DFT results

Task: estimate the PBEsol on r2SCAN+rVV10 geometries result for a free-standing (001) film of 6 cation layers cut from monoclinic (P21/c) HfO2 (2×1 cell, bare, doped with 1 Ce for Hf per 53 Å² cell, dopants in the second cation layer) (remark: not checked against measurements).
Answer: E_sol per Ce (fluorite CeO2 → monoclinic HfO2) 0.718 eV per Ce and Δ(E_vac,near − E_vac,far) on doping (faces near to and far from the dopants) -0.01 eV

Task: estimate the one-shot HSE06 on r2SCAN+rVV10 orbitals and geometries result for a slab model of the monoclinic ZrO2 (001) surface (P21/c, free-standing, 6 cation layers) (dopants in the middle layers: 1 Ce for Zr in a bare 2×1 cell of 54 Å²) (remark: not checked against measurements).
Answer: E_sol per Ce (fluorite CeO2 → monoclinic ZrO2) 0.522 eV per Ce

Q: What does PBEsol on r2SCAN+rVV10 geometries give for a free-standing (001) slab of polar orthorhombic (Pca21) Hf0.5Zr0.5O2 with 6 cation layers (polar axis c, Hf and Zr in alternate planes, 1×2 cell, with 2 × (OH⁻ added on the positive face and H⁺ added on the negative face), doped with 1 Ce for Hf per 53 Å² cell, dopants in the outermost cation layer at the polarization's positive face) (remark: not checked against measurements)?
A: The E_sol per Ce (fluorite CeO2 → monoclinic HfO2) is -0.221 eV per Ce.